First-principles data

Calculations on hexagonal Cr3CsS3 [P6_3/m, No. 176] with r2SCAN yield a formation energy of -1.01 eV per atom.